According to PET-MAD-S 1.6+D3(BJ) (machine-learned potential), Al3Ga2InP6 [R3, rhombohedral] has an elastic constant C44 of 36.77 GPa, a Poisson's ratio (Hill average) of 0.263, a Vickers hardness (empirical estimate) of 6.811 GPa, a longitudinal speed of sound in a polycrystal of 6.386 km/s, a transverse speed of sound in a polycrystal of 3.620 km/s and an elastic Debye temperature of 434.7 K. At the SOGGA level, Fe3La2Sb4Zn [P-4m2, tetragonal] shows a density of states within about 0.2 eV of the Fermi level of 0.882 states/eV per atom, a spin polarisation near the Fermi level of -34.50 % and a largest spin moment on one atom of 2.270 μB.